r2SCAN run on Si (Fd-3m), Nb on Si's site at the perfect 60° dislocation, Burgers vector 1/2⟨110⟩, line along ⟨110⟩, glide plane (111), core structure: glide set, with a 5/7 ring and its core atoms paired along the line, one defect per 15.4 Å of line finished: distance from Nb to its nearest atom (in the bulk, charge 0) = 2.51 Å, Löwdin charge of Nb (in the bulk, charge 0) = 0.60 e, Hirshfeld moment of Nb (in the bulk, charge 0) = 0.73 μB, relaxation volume (in the bulk, charge 0) = 10.0 Å³